Q: What does vdW-DF2 give for atomic Cl adsorbed on bare TiC(100) (coverage 0.82 per nm²)?
A: The shortest interfacial Cl-Ti bond, adsorbate Cl to substrate Ti is 2.36 Å.

Q: What does HSE06-D3(BJ)//r²SCAN+rVV10 give for the etch step HF(g) → F (on 1 Ga) + H (on 1 O) (HF splitting its H-F bond, starting over Ga and O) on amorphous InGaZnO4 with 6.9 OH per nm² (1.16 nm² cell) (remark: not checked against measurements; one patch of a glass that a learned potential made; other bonds change too; the surface is metastable, as it has a lower form)?
A: The E_product − E_reactants for the same dissociation (reactants separated, product the lowest in energy found and possibly bonded otherwise than written) is -1.52 eV.

Task: estimate the rev-vdW-DF2 result for one W atom on free-standing pristine monolayer 1H-TaS2 (at the transition state for passing through).
Answer: deformation energy of the sheet 5.97 eV

Task: estimate the HSE06 on r²SCAN geometries result for one extra Zn atom in carbon-doped silicon oxide (SiCOH) with a 1:3 methyl-to-Si ratio (net charge 0, mean of per-cell minimum-energy sites) (remark: not checked against measurements; the glass is a bond-switching model).
Answer: solution energy relative to an isolated Zn atom 0.06 eV

Task: estimate the rev-vdW-DF2//r²SCAN+rVV10 result for the ligand transfer F* + Zn(CH3)2 → CH3* + ZnF(CH3), which hands CH3 to a top Zn atom (originally bonded to 4 F and 1 O) on fluorinated ZnO(10-10) in the wurtzite structure, 11.9×10¹⁴ F/cm² (1.34 nm² slab cell) (remark: r2SCAN+rVV10 missed its lab check on barriers; other bonds change too; the surface is metastable, as it has a lower form).
Answer: Ea from an intermediate 0.46 eV, TS energy relative to separated reactants -0.12 eV, reverse barrier from an intermediate 0.78 eV and highest overall barrier between any state and a later state, with the desorption step counted 1.27 eV

Task: estimate the ωB97M(2)//PBE0-D3(BJ) result for the gas-phase reaction TaCl2(NH2)3 → TaCl(NH2)3 + Cl.
Answer: BDE_298 417.6 kJ/mol

Task: estimate the DFT-r2SCAN result for the Σ3 (112)[1-10] symmetric tilt grain boundary in bcc Mo (pulled along its normal at 0 K with the lateral lattice held, 20-site bicrystal 2.7 Å across at its narrowest with boundaries 13 Å apart, 450 eV cutoff, strain counted from the clean bicrystal's length, tension positive) (remark: not fully relaxed).
Answer: normal stress at 22.5% strain 27.0 GPa and normal stress at 24% strain 28.1 GPa

Task: estimate the r²SCAN-D4/SMD//B3LYP-D4 result for the splitting of the Si–Si bond of the SiGe model cluster SiH2(OH)-Si(GeH3)3 in water with HF2⁻ as the etching species (plus 3 explicit H2O, etchant conc. 1 M, proceeding associatively) (remark: this method missed its lab check).
Answer: ΔGPC relative to isolated reactants (T = 25 °C) -81.2 kJ/mol

Q: What does scalar-relativistic Hartree-Fock give for a single gas-phase pair of neutral As and Xe atoms (lowest state found, E(AB) − E(A) − E(B)) (remark: not checked against measurements)?
A: The interatomic potential energy U(r) at r = 0.7 Å is 882.6 eV, the interatomic potential energy U(r) at r = 0.8 Å is 541.0 eV, the interatomic potential energy U(r) at r = 0.9 Å is 337.6 eV, the interatomic potential energy U(r) at r = 1 Å is 219.2 eV, the interatomic potential energy U(r) at r = 1.1 Å is 147.8 eV and the interatomic potential energy U(r) at r = 1.2 Å is 102.3 eV.

Q: What does ωB97M-V//ωB97X-D3(BJ) give for the gas-phase reaction CoCp(CO)2 + Si(CH3)(OSiH3)3 → Co(CH3)(CO)2 + Si(OSiH3)3(cyclo[CHCHCHCHCH]) (second reactant: a molecular model of a methyl; surface modeled: a low-k organosilicate) (remark: not checked against measurements)?
A: The H(TS) − ΣH(isolated starting reactants) at 298 K for step 2 of 2 on the singlet path is 255.9 kJ/mol.

Task: estimate the rev-vdW-DF2//r²SCAN+rVV10 result for the reaction O-H* + Hf(MeCp)2Me(OMe) → O-Hf(MeCp)2Me* + MeOH (Hf(MeCp)2Me(OMe) = methoxo(methyl)bis(methylcyclopentadienyl)hafnium) at a full inhibitor layer of aniline (bound by aniline + OH* → C6H6N* + H2O; 4.2 per nm²), less one molecule per cell, on amorphous HfO2 with 6.7 OH per nm² (1.19 nm² cell) (remark: not checked against measurements; a surface atom is drawn up, over an unknown barrier; one patch of a glass that a learned potential made).
Answer: reaction energy to the adsorbed products, relative to the separated reactants 0.87 eV and overall reaction energy, separated reactants to separated products 1.27 eV

Task: estimate the ωB97M-V without VV10//ωB97X-D3(BJ) result for gaseous ScOF (name: fluorooxoscandium).
Answer: dipole moment 6.53 D

Task: estimate the RPBE//rev-vdW-DF2 result for C5H5 adsorbed on Ru(10-15) (slab cell with a surface area of 1.35 nm²) (remark: not checked against measurements; a forced packing, past saturation).
Answer: E_form per adsorbate (mean, 5.2 nm⁻², reference states CH4(g), H2(g)) 7.11 eV

Q: What does DFT-PBEsol give for vacancy-compensated Ba-doped Pca2₁ Hf0.5Zr0.5O2, Ba on 3.12% of cation sites and vacancies on 1.56% of O sites (one Zr16Hf15BaO63 quasi-random supercell as a single-domain (001) film, equibiaxial strain of -2%, Voigt axes set with 1 on the long axis and 3 on the polarization vector counted from the fluorite structure) (remark: not checked against measurements)?
A: The piezoelectric stress coefficient e31 is -0.81 C m⁻², the piezoelectric stress coefficient e32 is -1.76 C m⁻², the piezoelectric stress coefficient e15 is -0.05 C m⁻² and the piezoelectric stress coefficient e24 is 0.77 C m⁻².

Q: What does scalar-relativistic ωB97M-V give for a single gas-phase pair of neutral N and O atoms (head-on approach along the lowest potential curve found, at the stated c.m. energy) (remark: not checked against measurements)?
A: The r_min(E = 1000 eV) is 0.2327 Å and the r_min(E = 3000 eV) is 0.1281 Å.

Task: estimate the DD-PBE0 on r²SCAN+rVV10 geometries result for the perovskite polymorph of SrTiO3 ((110) epilayer with 0% biaxial strain, sp. gr. R3c) (remark: not checked against measurements; its symmetry isn't settled).
Answer: theoretical band gap Eg 3.43 eV

Q: What does DFT-r2SCAN give for a Ga atom (bonded to 4 O; 3.98 Å from the defect) at an O vacancy (charge 0; the missing O was bonded to 1 Ga and 3 Zn; nearest metals Zn at 1.5 Å, Zn at 1.6 Å, Zn at 1.9 Å, Ga at 2.6 Å and Zn at 3.1 Å) in a-InGaZnO (In:Ga:Zn = 1:3:6) (remark: such values missed their lab check; a learned potential made the glass; includes a lasting rearrangement of the glass)?
A: The C_Q(⁷¹Ga) is -17.7 MHz and the asymmetry ηQ of the quadrupole coupling tensor is 0.44.

Task: estimate the r²SCAN+rVV10 result for a free-standing GeO2(110) thin film (rutile, P42/mnm, 3 cation layers) (before adsorption) (remark: not checked against measurements).
Answer: effective coordination number (ECoN) of cation layer 1, counted from the surface (average of the two surfaces) 5.3 and effective coordination number (ECoN) of cation layer 2, counted from the surface (average of the two surfaces) 6.0

Q: What does r²SCAN+rVV10 give for a dangling bond on an As atom bonded to one Al, one Ga and one In, near the interface of Al2O3 with As-terminated In0.5Ga0.5As(001) (1.0 Å into the In0.5Ga0.5As from interface 2, the lower As-terminated (001) face of In0.5Ga0.5As against Al2O3, total charge 0, reaction: As-H + H′2 → As-H′ + HH′) (remark: one path at one site in one model; an end point may not be fully relaxed; not checked against measurements)?
A: The relative energy of the initial configuration (zero: neutral passivated defect alone + gaseous H2) is 0.18 eV and the E_final − [E(isolated neutral passivated site) + E(H2, gas)] is 0.18 eV.

Task: estimate the a collision-limit estimate on ωB97M(2)//PBE0-D3(BJ) result for the gas-phase reaction SiPh4 → SiPh3 + Ph (remark: not checked against measurements).
Answer: log10 of the upper-bound first-order rate constant (s⁻¹) in the high-pressure limit at 200 °C -27.1, log10 of the upper-bound first-order rate constant (s⁻¹) in the high-pressure limit at 300 °C -18.8 and log10 of the upper-bound first-order rate constant (s⁻¹) in the high-pressure limit at 400 °C -12.9

Task: estimate the rev-vdW-DF2//r²SCAN+rVV10 result for the reaction OH(surface) + 1/2 Cl2(g) → Cl(surface) + 1/2 O2(g) + 1/2 H2(g) on half-OH, half-H terminated Si(100)-(2×1) surface (one of each per dimer, every OH on the same side of the row) with Cl in place of 2.5 OH per nm² (1.18 nm² slab cell) (remark: r2SCAN+rVV10 missed its lab check on metals).
Answer: mean energy of reaction for building up this coverage from zero 1.35 eV

Q: What does rev-vdW-DF2 give for MoO2Br2(ads) → MoO2Br(ads) + Br(ads) on hexagonal MoSi2(10-11) (Si termination)?
A: The molybdenum-bromine distance in the activated complex (bond being broken) is 3.50 Å, the magnitude of the imaginary frequency at the transition state in the rigid-slab approximation is 18 cm-1, the q_Bader(ads) at the TS is -2.24 e and the E_ZPE(TS) − E_ZPE(IS) is -0.01 eV.

Task: estimate the CCSD(T)//ωB97X-D3(BJ) result for the dissociative attachment process e + HCOF → H⁻ + FCO in the gas phase (remark: not checked against measurements).
Answer: Eth (thermochemical, 0 K) 3.58 eV

Q: What does rev-vdW-DF2 give for adsorbed PH on Pt(111)?
A: The nearest-neighbour P_ads–Pt_surf distance is 2.22 Å and the phosphorus–hydrogen bond length in the adsorbate is 1.43 Å.

Q: What does DFT-r2SCAN give for an O atom (bonded to 2 Ga and 1 Zn; 2.87 Å from the defect) at an O vacancy holding one H (charge -1; as H on metal; the missing O was bonded to 2 Ga and 2 Zn; nearest metals Zn at 1.9 Å, Ga at 2.1 Å, Ga at 2.1 Å, Zn at 2.2 Å and Zn at 3.2 Å) in amorphous Ga-Zn oxide (Ga:Zn = 1:1) (remark: not checked against measurements; a learned potential made the glass; metals trap two of the electrons, and in HSE06 such forms are almost never as stable as charge +1; without the cell's charged background, about 0.2 eV higher per unit of positive charge; with the core hole its sign may differ)?
A: The ΔEB(O 1s, initial state) with respect to the pristine-film O average is 0.37 eV and the O 1s BE shift (initial state only, same atom, defective minus pristine) is -0.02 eV.

Task: estimate the transition-state theory on HSE06-D3(BJ)//r²SCAN+rVV10 result for the reaction Mo(NtBu)2(NMe2)2 → MoC12H30N4* (in which the surface's N-Si bond parts; Mo(NtBu)2(NMe2)2 = bis(tert-butylimido)bis(dimethylamido)molybdenum) on amorphous Si3N4 with surface densities of 4.3 NH2 and 4.3 NH per nm² (surface cell area 2.33 nm², p = 10 Pa) (remark: r2SCAN+rVV10 missed its lab check on sticking probabilities; its edge-sharing tetrahedra may be unusually reactive; one patch of a glass that a learned potential made; other bonds change too; the slab has a lower form; with estimated vibrations).
Answer: log10 of the net rate per site in s⁻¹ at 150 °C, ignoring competing reactions -7.3, log10 of the net rate per site in s⁻¹ at 250 °C, ignoring competing reactions -6.9, log10 of the net rate per site in s⁻¹ at 350 °C, ignoring competing reactions -6.6 and log10 of the net rate per site in s⁻¹ at 450 °C, ignoring competing reactions -6.4

Q: What does rev-vdW-DF2 give for dissociation of adsorbed CH3NH2 into CH3NH* and H* on Al-terminated RuAl(100)?
A: The nitrogen-hydrogen distance in the activated complex (bond being broken) is 1.45 Å, the magnitude of the imaginary frequency at the transition state in the rigid-slab approximation is 1316 cm-1, the q_Bader(ads) at the TS is -0.63 e and the E_ZPE(TS) − E_ZPE(IS) is -0.24 eV.

Q: What does rev-vdW-DF2//r²SCAN+rVV10 give for the reaction [C2H2N3]* + Ru(EtCp)2 → EtCp* + [C2H2N3]Ru(EtCp) (Ru(EtCp)2 = bis(ethylcyclopentadienyl)ruthenium) at a full inhibitor layer of 1,2,4-triazole (bound by triazole + OH* → C2H2N3* + H2O; 3.4 per nm²), less one molecule per cell, on a-SiO2 slab with 4.1 surface OH per nm² (in-plane cell area 1.45 nm²) (remark: not checked against measurements; one patch of a glass that a learned potential made; the slab has a lower form)?
A: The overall reaction energy, separated reactants to separated products is 2.46 eV.

Task: estimate the DFT-PBEsol result for substitutional Cr on the Ir site at the 1/2⟨110⟩ edge dislocation in iridium (Fm-3m) (Burgers vector b = 1/2⟨110⟩, ξ = ⟨112⟩, glide on (111), linear defect density of 1 per 9.4 Å).
Answer: shortest bond length of Cr at the dislocation core 2.55 Å, Löwdin atomic charge of Cr at the dislocation core 0.29 e, separation between the most favourable binding site and the centre of the dislocation core 3.2 Å and excess Voronoi volume of the lowest-energy site, evaluated in the undecorated dislocation core -2.9 %

Task: estimate the transition-state theory on optB88-vdW//r²SCAN+rVV10 result for the reaction O-H* + Hf(MeCp)2Me(OMe) → O-Hf(MeCp)2(OMe)* + CH4 (Hf(MeCp)2Me(OMe) = methoxo(methyl)bis(methylcyclopentadienyl)hafnium) on a-Ta2O5 slab with 4.7 surface OH per nm² (surface cell area 1.27 nm², p = 10 Pa) (remark: not checked against measurements; one patch of a glass that a learned potential made; the slab has a lower form).
Answer: −kB d ln k_des/d(1/T) of the gaseous product at 250 °C 0.16 eV and 250 °C desorption rate constant of the gaseous product, as log10(k/s⁻¹) 11.7

Task: estimate the r²SCAN-D4/SMD//B3LYP-D4 with no outer waters result for the aqueous conversion of [MoO2F(OH)(H2O)2] (distorted octahedral, singlet) to [MoO2F(OH)] (tetrahedral, singlet) (reaction balanced with liquid water) (remark: not checked against measurements).
Answer: standard-state Gibbs free energy change (25 °C) 14.6 kJ/mol

Task: estimate the DFT-HSE06 result for a lanthanum-for-hafnium substitution in ordered Hf0.5Zr0.5O2 (Pc) (polar orthorhombic phase, Hf and Zr in alternate (001) planes, charge 0, spin 1/2, about C1 symmetry, nucleus: Hf with 7 O at 2.09 to 2.20 Å, 2.13 Å from the atom with the most spin) (remark: a lower, rearranged state exists; the defect's images may have set the spin's place).
Answer: spin-up minus spin-down electron count in the atom's Voronoi cell -0.007 electrons, Np↑ − Np↓ in the atom's PAW sphere -0.001 electrons and d-orbital spin population in the atom's PAW sphere -0.007 electrons